| compound | case | method | remark | result |
|---|---|---|---|---|
| indium zinc oxide (amorphous, 1 In per 5 Zn) | Zn atom (bonded to 4 O; 2.66 Å from the defect) at interstitial H (charge +1; as a hydroxyl; nearest metals Zn at 2.2 Å, Zn at 2.3 Å, Zn at 2.4 Å, Zn at 2.5 Å and Zn at 2.6 Å) | HSE06 on r²SCAN geometries | such values missed their lab check; a learned potential made the glass; the sign means little, as η is near 1 | nuclear quadrupole coupling constant C_Q of ⁶⁷Zn -20.6 MHz |
| gallium zinc oxide (amorphous, 1 Ga per 2 Zn) | Zn atom (bonded to 5 O; to 4 O without the defect; 2.69 Å from the defect) at interstitial H (charge -1; as a hydroxyl; nearest metals Ga at 2.3 Å, Zn at 2.4 Å, Zn at 2.6 Å, Zn at 2.7 Å and Zn at 3.0 Å) | LAK on r²SCAN geometries | such values missed their lab check; a learned potential made the glass; metals trap two of the electrons, and in HSE06 such forms are almost never as stable as charge +1; includes a lasting rearrangement of the glass | nuclear quadrupole coupling constant C_Q of ⁶⁷Zn -13.8 MHz |
| gallium zinc oxide (amorphous, 1 Ga per 1 Zn) | Zn atom (bonded to 4 O; 3.59 Å from the defect) at an O vacancy holding one H (charge -1; as H on metal; the missing O was bonded to 2 Ga and 1 Zn; nearest metals Zn at 1.7 Å, Ga at 1.7 Å, Ga at 2.1 Å, Zn at 3.4 Å and Ga at 3.5 Å) | HSE06 on r²SCAN geometries | such values missed their lab check; a learned potential made the glass; metals trap two of the electrons | nuclear quadrupole coupling constant C_Q of ⁶⁷Zn 34.1 MHz |
| amorphous InGaZnO_x (In/Ga/Zn molar ratio 1/1/4) | Zn atom (bonded to 4 O; 2.78 Å from the defect) at interstitial H (charge -1; as a hydroxyl; nearest metals Zn at 2.5 Å, Zn at 2.7 Å, Zn at 2.8 Å, Zn at 2.8 Å and Ga at 3.0 Å) | LAK on r²SCAN geometries | such values missed their lab check; a learned potential made the glass; metals trap two of the electrons, and in HSE06 such forms are almost never as stable as charge +1; the sign means little, as η is near 1 | nuclear quadrupole coupling constant C_Q of ⁶⁷Zn -20.6 MHz |
| amorphous InGaZnO_x (In/Ga/Zn molar ratio 2/1/3) | Zn atom (bonded to 5 O; 3.80 Å from the defect) at an O vacancy holding one H (charge -1; as H on metal; the missing O was bonded to 2 In and 2 Zn; nearest metals Zn at 1.5 Å, In at 1.7 Å, Zn at 2.1 Å, In at 2.5 Å and In at 3.5 Å) | HSE06 on r²SCAN geometries | such values missed their lab check; a learned potential made the glass; it may ionize in a larger cell; metals trap two of the electrons, and in HSE06 such forms are almost never as stable as charge +1 | nuclear quadrupole coupling constant C_Q of ⁶⁷Zn -21.6 MHz |
| amorphous In-Zn oxide (In:Zn = 2:1) | Zn atom (neighbours O at 1.91, 2.03 and 2.05 Å; H at 1.67 Å; nearest metal Zn at 2.84 Å; 1.67 Å from the defect) at interstitial H (charge -1; as H on metal; nearest metals Zn at 1.7 Å, In at 2.1 Å, In at 3.0 Å, Zn at 3.3 Å and In at 3.9 Å) | HSE06 on r²SCAN geometries | such values missed their lab check; a learned potential made the glass; usually not the lowest form at this charge | nuclear quadrupole coupling constant C_Q of ⁶⁷Zn -20.1 MHz; quadrupole asymmetry parameter η 0.77 |
| indium zinc oxide (amorphous, 1 In per 2 Zn) | Zn atom (bonded to 4 O at 1.96 to 2.01 Å) (the lower in coupling of 2 such), defect-free, quenched sample 6 | LAK on r²SCAN geometries | such values missed their lab check; a learned potential made the glass | nuclear quadrupole coupling constant C_Q of ⁶⁷Zn -10.5 MHz |
| amorphous In-Ga-Zn oxide (In:Ga:Zn = 5:1:6) | Zn atom (bonded to 5 O; 3.92 Å from the defect) at interstitial H (charge +1; as a hydroxyl; nearest metals Zn at 2.4 Å, Zn at 2.4 Å, In at 2.6 Å, Ga at 2.7 Å and In at 2.9 Å) | DFT (r2SCAN) | such values missed their lab check; a learned potential made the glass | nuclear quadrupole coupling constant C_Q of ⁶⁷Zn -23.8 MHz; quadrupole asymmetry parameter η 0.46 |
| indium zinc oxide (amorphous, 1 In per 1 Zn) | Zn atom (with a share of the trapped electrons; neighbours O at 1.95, 1.98 and 2.06 Å; nearest metal In at 2.75 Å; 2.77 Å from the defect) at interstitial H (charge -1; as a hydroxyl; nearest metals Zn at 2.4 Å, Zn at 2.5 Å, Zn at 2.8 Å, Zn at 2.8 Å and Zn at 2.8 Å) | DFT (r2SCAN) | such values missed their lab check; a learned potential made the glass; it may ionize in a larger cell; metals trap two of the electrons, and in HSE06 such forms are almost never as stable as charge +1 | nuclear quadrupole coupling constant C_Q of ⁶⁷Zn 28.8 MHz; quadrupole asymmetry parameter η 0.14 |
| gallium zinc oxide (amorphous, 1 Ga per 5 Zn) | Zn atom (bonded to 4 O; 3.46 Å from the defect) at an O vacancy (charge +2; the missing O was bonded to 1 Ga and 3 Zn; nearest metals Zn at 1.8 Å, Zn at 2.1 Å, Zn at 2.3 Å, Ga at 2.5 Å and Zn at 3.2 Å) | DFT (r2SCAN) | such values missed their lab check; a learned potential made the glass | nuclear quadrupole coupling constant C_Q of ⁶⁷Zn 22.6 MHz; quadrupole asymmetry parameter η 0.82 |